When a substitutional As impurity at the Mg site in B1 MgO (charge +1, no free-carrier scattering, 1e20 defects/cm³) is calculated with PBEsol (partly with r2SCAN force constants) + T-matrix and Boltzmann transport (remark: the same calculation in r2SCAN missed its lab check on dopants that give free carriers), the mean rate of pure mass-difference scattering of phonons by defects at 2 THz is 0.56 ns⁻¹, the mean rate of pure mass-difference scattering of phonons by defects at 3 THz is 4.5 ns⁻¹, the mean rate of pure mass-difference scattering of phonons by defects at 4 THz is 34 ns⁻¹, the mean rate of pure mass-difference scattering of phonons by defects at 6 THz is 140 ns⁻¹, the mean rate of pure mass-difference scattering of phonons by defects at 8 THz is 30 ns⁻¹ and the mean rate of pure mass-difference scattering of phonons by defects at 12 THz is 18 ns⁻¹.
When a short-circuited Mo(110)/ZrO₂(001)/Mo(110) capacitor with a polar Pca2_1 film (6 cation planes thick, bcc Mo strained to fit the film, abrupt single-domain model, polarization counted from cubic fluorite) is calculated with PBEsol on r2SCAN+rVV10 geometries (remark: not checked against measurements; the film is so thin that its interfaces distort its middle), the out-of-plane electric field in the film (negative when opposite to the polarization) is -0.8 MV/cm.
When a slab model of the tetragonal ZrO₂ (110) surface (P42/nmc, free-standing, 6 cation layers) (indexed on a 3.6 × 3.6 × 5.2 Å cell, at -1.5% biaxial strain, bare) is calculated with one-shot HSE06 on r2SCAN+rVV10 orbitals and geometries (remark: not checked against measurements; it may have no barrier to the lower form; only metastable; the k-mesh can miss a band edge), the χ (bulk CBM, two-surface average) is 3.19 eV.
When the initial uptake of tricarbonyl(trimethylenemethane)ruthenium after the inhibitor 1-hexyne (100 Pa; a full layer wherever it stays) on bare (100)-oriented TiN relative to amorphous Si₃N₄ with surface group densities of 4.3 nm⁻² for NH₂ and 4.3 nm⁻² for NH (precursor at 10 Pa) is calculated with transition-state theory on r2SCAN+rVV10 (no better than guessing on published processes) (remark: this method missed its lab check on sticking probabilities; first steps on ideal surfaces, not a film's selectivity; one patch of a glass that a learned potential made; the limits are for a further step that takes 1 s or no time; the slab has a lower form; this approach missed its lab check on selectivity; uptake on TiN(100) is rough), the lower limit of lg(r_TiN(100)/r_Si₃N₄) at 150 °C is -22.6, the lower limit of lg(r_TiN(100)/r_Si₃N₄) at 250 °C is -20.2, the lower limit of lg(r_TiN(100)/r_Si₃N₄) at 350 °C is -19.0, the upper end of the estimated range of log10 of the TiN(100)-to-Si₃N₄ uptake rate ratio at 150 °C is -18.5, the upper end of the estimated range of log10 of the TiN(100)-to-Si₃N₄ uptake rate ratio at 250 °C is -13.5 and the upper end of the estimated range of log10 of the TiN(100)-to-Si₃N₄ uptake rate ratio at 350 °C is -11.7.
We ran B2GP-PLYP-D3(BJ)//ωB97X-D3(BJ) on gaseous MgCl(SMe) (name: chloro(methanethiolato)magnesium) (remark: not checked against measurements) and found that its vertical ionization energy is 9.01 eV, its first adiabatic ionization energy is 8.76 eV, its electron affinity (vertical) is 0.26 eV, its adiabatic electron affinity (AEA) is 0.97 eV and its VDE of the anion is 1.65 eV.
When gaseous CuCl(PF3) (name: chloro(trifluorophosphine)copper) is calculated with ωB97X-D3(BJ), the zero-point energy E_ZP is 0.323 eV, the lowest harmonic frequency is 59 cm-1 and the maximum harmonic vibrational wavenumber is 946 cm-1.
When gaseous NiOBr (name: bromooxonickel) is calculated with ωB97X-D3(BJ), the Hirshfeld atomic charge of Ni is 0.46 e, the Hirshfeld atomic charge of O is -0.21 e, the Hirshfeld atomic charge of Br is -0.25 e, the integrated spin density on the Ni atom (Hirshfeld partitioning) is 1.74, the integrated spin density on the O atom (Hirshfeld partitioning) is 1.16 and the integrated spin density on the Br atom (Hirshfeld partitioning) is 0.11.
We ran PBEsol ΔSCF on r2SCAN+rVV10 geometries on a surface N atom (bonded to 2 H and Si, and to Al of the adsorbate; donating an H bond to N; level with the adsorbate-free surface's top heavy atom; one of 2 alike) beside the adsorbed product of the step N-AlMeCl* + NH3 → N-AlCl(NH2)* + CH4 (earlier: AlMe2Cl monomer binds at N-H and loses Me as CH4) on Si₃N₄(0001) (β phase, NH₂: 6.0 nm⁻², NH: 6.0 nm⁻²) (coverage 0.67 per nm²) (remark: its lab check passed, but had no case like this; the product may have lower forms) and found that its E_B(N 1s) (adsorbate-free surface E_vac = 0, calibrated to one experimental line) is 402.67 eV and its N 1s chemical shift referenced to the substrate's own N 1s line is 2.12 eV.
When Cr in an interstitial position in GaInO₄Zn (#160) (with the pure elements as reservoirs) is calculated with r2SCAN with HSE06 band edges (remark: a lower state may be missing; an unsure finite-size correction; not checked against measurements), the defect formation energy with E_F halfway between the VBM and CBM is -1.46 eV and the favoured charge state with the Fermi energy at the middle of the band gap is 3 e.
We ran r2SCAN ΔSCF on an In atom (neighbours O at 2.15, 2.18, 2.19, 2.26 and 2.43 Å; H at 1.77 Å; nearest metal Zn at 3.10 Å; 1.77 Å from the defect) at interstitial H (charge -1; as H on metal; nearest metals In at 1.8 Å, Ga at 2.4 Å, Zn at 2.6 Å, Zn at 2.7 Å and Ga at 3.3 Å) in a-InGaZnO (In:Ga:Zn = 1:1:4) (remark: not checked against measurements; a learned potential made the glass; usually not the lowest form at this charge; without the cell's charged background, about 0.2 eV higher per unit of positive charge) and found that its In 3d BE shift vs. mean In BE of the defect-free film is -0.24 eV.
We ran r2SCAN with semicore states on an O atom (bonded to 2 In and 1 Ga at 1.79 to 2.24 Å) in a-InGaZnO (In:Ga:Zn = 2:2:1) (defect-free, quenched sample 3) (remark: such values missed their lab check; a learned potential made the glass) and found that its nuclear quadrupole coupling constant C_Q of ¹⁷O is 5.09 MHz.
When BCl3 adsorbed on dried a-SiO₂ with strained, exposed Si sites and 1.4 free OH/nm² (1.45 nm² cell, gas at 10 Pa) is calculated with transition-state theory on r2SCAN+rVV10 (remark: not checked against measurements; one patch of a glass that a learned potential made; the slab has a lower form), the log10 θ_eq of the intact molecule at 250 °C, neglecting reactions is -7.8.
When the gas-phase dissociative ionization e⁻ + InHMe2 → InMe2⁺ + H + 2 e⁻ is calculated with ωB97M-V//ωB97X-D3(BJ) (remark: not checked against measurements), the 0 K thermochemical threshold energy is 8.87 eV.
We ran r2SCAN+rVV10 on the reaction HfCl4 → HfCl3* + Cl* on bare (111) face of copper (0.88 nm² cell) and found that its transition-state Bader charge of the reacting Cu atom is 0.01 e, its transition-state Bader charge of the reacting Hf atom is 2.20 e and its transition-state Bader charge of the reacting Cl atom is -0.59 e.
We ran r2SCAN-D4//ωB97X-D3(BJ) on the gas-phase dissociative electron attachment e⁻ + InMe2(OCH2CF3) → InMe(OCH2CF3)⁻ + CH3 (remark: not checked against measurements) and found that its 0 K thermochemical threshold energy is 0.42 eV.
We ran r2SCAN + Boltzmann transport with electron-phonon scattering on D022 Ga₃Nb (remark: this method missed its lab check on Hall coefficients for a constant mean free path) and found that its ordinary R_H (B ∥ a, B → 0, 295 K) is -21.6 ×10⁻¹⁰ m³/C, its ordinary weak-field Hall coefficient at 295 K with the field along the c axis (negative for electron-like carriers) is 89.6 ×10⁻¹⁰ m³/C, its 295 K ordinary Hall coeff. (low field, avg. over directions, − for electrons, + for holes) is 15.5 ×10⁻¹⁰ m³/C and its phonon-limited μ_H at 295 K (from directional averages) is 64 cm²/Vs.
When a suspended 8-cation-layer-thick TiO₂ membrane cut parallel to the (100) plane of anatase (I41/amd) (2×1 cell, with 4 H2O taken up on each face per 72 Å² cell) is calculated with LDA on r2SCAN+rVV10 geometries (remark: not checked against measurements; these methods wrongly put other TiO2 phases below rutile), the excess energy over bulk rutile (space group P42/mnm) and isolated H₂O at 0 K is -106.2 meV per cation and the parent-crystal energy referenced to the bulk P42/mnm rutile phase is -35.8 meV per cation.
When a substitutional N impurity at the O site in theta-Al₂O₃ (charge 0, spin 1/2, on the O site with 3 Al at a mean 1.79 Å, about Cs symmetry, nucleus: N with 3 Al at 1.82 to 1.91 Å, part of the defect and with the most spin) is calculated with r2SCAN on HSE06 geometries, the ¹⁴N quadrupole coupling constant e²qQ/h is 5.54 MHz and the net spin within the atom's Voronoi cell is 0.839 electrons.
We ran r2SCAN+rVV10 on a shorted capacitor of wurtzite Ga0.67Sc0.33N (0001) between N-ended MoN(0001) electrodes (8 cation planes thick, ordered alloy with zigzag chains of the rarer cation, NiAs-type MoN strained to fit the film, abrupt single-domain model) (remark: this method missed its lab check; an electrode reconstructed; includes any change in the interface's bonding) and found that its electron barrier change ΔΦ_n upon polarization switching (away from the electrode minus toward it) is 0.23 eV, its electron barrier for polarization away from the electrode minus that for polarization toward it, with the difference scaled to a thick film is 0.24 eV and its λ_eff is 0.009 angstrom.
We ran r2SCAN+rVV10 on polar orthorhombic ZrO₂ (space group 29) with cation-site Al at 6.25% and compensating O vacancies on 1.56% of the O sublattice ((111) film at +1% biaxial strain, one quasi-random Zr30Al2O63 cell, uniform polarization reversal with the polar and spacer layers swapping roles) (remark: not checked against measurements) and found that its switching barrier E_b is 26.5 meV per formula unit, its ΔE(reversed − initial), same dopant site occupancy is 24.9 meV per formula unit, its c-axis spontaneous polarization, half the polarization change on switching is 36.5 μC/cm² and its OOP spontaneous polarization is 21.0 μC/cm².
When an O atom (bonded to 2 Al and Ni of the surface) of reacted CO2 (split into O (on Al and Ni) and CO (on Ni)) on bare (110) face of NiAl (coverage 1.08 per nm²) is calculated with r2SCAN+rVV10 (remark: other products may be lower), the O(adsorbate)-Al(surface) bond distance is 1.80 angstrom, the O(adsorbate)-Ni(surface) bond distance is 1.96 angstrom and the vertical offset Δz from the highest non-H atom of the pre-adsorption surface is 1.0 angstrom.
When C₂H₂ adsorbed on O-precovered Ru(0001) with 3.9 O atoms per nm² (1.02 nm² cell) is calculated with RPBE//rev-vdW-DF2 (remark: the same calculation in rev-vdW-DF2 missed its lab check on clean surfaces), the binding energy to the surface (negative if bound) is -1.88 eV and the ΔE_ads relative to the clean surface (positive = weaker adsorption) is 0.54 eV.
We ran B2GP-PLYP-D3(BJ)//ωB97X-D3(BJ) on e + AlCl₂(AsH₃) → AsH₃ + AlCl₂+ + 2e (dissociative ionization, gas phase) (remark: not checked against measurements) and found that its 0 K thermochemical threshold energy is 8.25 eV.
We ran PBE0-D3(BJ)//ωB97X-D3(BJ) on the gas-phase dissociative electron attachment e⁻ + ZrCl(OMe)3 → Zr(OMe)3⁻ + Cl (remark: not checked against measurements) and found that its 0 K thermochemical threshold energy is 4.92 eV.
When Mg on In's site in wurtzite InN (P63mc) (charge -1, no free-carrier scattering, 1e20 defects/cm³, averaged over directions) is calculated with HSE06 (partly with r2SCAN force constants) + T-matrix and Boltzmann transport (remark: the same calculation in r2SCAN missed its lab check on dopants that give free carriers; the defect's scattering is probably a little low), the lattice contribution to thermal conductivity at room temperature including boundary scattering with L_b = 20 nm is 10.4 W/m-K, the lattice contribution to thermal conductivity at room temperature including boundary scattering with L_b = 100 nm is 23.1 W/m-K and the lattice contribution to thermal conductivity at room temperature including boundary scattering with L_b = 1000 nm is 45.7 W/m-K.
When gaseous TaF5(C2H4) (name: (ethylene)pentafluorotantalum) is calculated with ωB97M-V//ωB97X-D3(BJ), the contribution of carbon 2p atomic orbitals to the molecular orbital holding the excess electron in the relaxed anion is 45 %, the contribution of tantalum 5d atomic orbitals to the molecular orbital holding the excess electron in the relaxed anion is 33 %, the contribution of fluorine 2p atomic orbitals to the molecular orbital holding the excess electron in the relaxed anion is 14 %, the share of the attached electron's orbital in the relaxed anion not accounted for by the isolated atoms' occupied shells is 5 % and the rms radius of the added electron's orbital at the anion equilibrium geometry is 1.8 angstrom.
When a Si vacancy with added H near the interface of SiO2 on the polar faces of 4H-SiC (3.2 Å into the 4H-SiC from interface 1, the Si face, (0001), of 4H-SiC against SiO2) is calculated with HSE06 (remark: one site in one model; the defect moves or rebonds away from this site; not checked against measurements), the binding energy (positive if bound) relative to interstitial H 7.0 Å into the 4H-SiC (Fermi level at mid-gap of 4H-SiC) is 3.52 eV.
When interstitial Cl in amorphous In-Ga-Zn oxide (In:Ga:Zn = 1:3:2) (at a site where it rests at charge -1 as a chloride ion, with Cl bonded to Ga at 2.42 Å, In at 2.70 Å, Zn at 2.78 Å, Fermi level at the conduction band minimum, against ½Cl2) is calculated with DD-PBE0 (remark: a learned potential made the glass; not checked against measurements; one site in one model), the E_f (q = -1) is -1.56 eV.
We ran LAK on r2SCAN geometries on Ge (Fd-3m) with Sb on 1.56% of the Ge sites (6.8×10²⁰ cm⁻³) (periodic array of neutral dopants, at the undoped r2SCAN lattice, no spin-orbit coupling, conduction band edge taken at L) (remark: not checked against measurements) and found that its no. of mobile electrons per dopant atom is 1.
We ran transition-state theory on rev-vdW-DF2//r2SCAN+rVV10 on the reaction OH* + aniline → NHPh* + H2O on hydroxylated w-ZnO(0001) with 5.6 bridging OH nm⁻² (1.08 nm² cell, gas at 10 Pa) (remark: this method missed its lab check on sticking probabilities; includes a rearrangement of the surface; no saddle was found; the polar slab has an unscreened field) and found that its log10 of the net rate per site in s⁻¹ at 150 °C, ignoring competing reactions is 2.9, its log10 of the net rate per site in s⁻¹ at 250 °C, ignoring competing reactions is 3.4, its log10 of the net rate per site in s⁻¹ at 350 °C, ignoring competing reactions is 3.2 and its log10 of the net rate per site in s⁻¹ at 450 °C, ignoring competing reactions is 3.1.
We ran HSE06 on r2SCAN geometries on a Zn atom (with a share of the trapped electrons; neighbours O at 1.94, 2.02 and 2.02 Å; nearest metal In at 2.66 Å; 1.62 Å from the defect) at an O vacancy (charge 0; the missing O was bonded to 1 In, 1 Ga and 2 Zn; nearest metals Zn at 1.6 Å, In at 1.9 Å, Zn at 2.3 Å, Ga at 2.5 Å and Zn at 3.2 Å) in a-InGaZnO (In:Ga:Zn = 1:1:2) (remark: such values missed their lab check; a learned potential made the glass; it may ionize in a larger cell; includes a lasting rearrangement of the glass; the sign means little, as η is near 1) and found that its ⁶⁷Zn NQCC (C_Q) is -14.8 MHz and its electric field gradient asymmetry parameter is 0.94.
When a vacancy of Si in HfSiO4 (I41/amd) (charge -1, spin 1/2, about C1 symmetry, nucleus: Si with 4 O at 1.63 Å, 2.91 Å from the atom with the most spin) is calculated with PBEsol on HSE06 geometries, the net spin within the atom's Voronoi cell is 0.000 electrons.